[HISS] amorphous InGaZnO4 containing an H_i defect, structure 7, 168 atoms per cell (remark: a learned potential made the glass; the activation energy is too high, to judge by measurements): migration energy for long-range transport measured from the global-minimum site, charge state +1 = 1.17 eV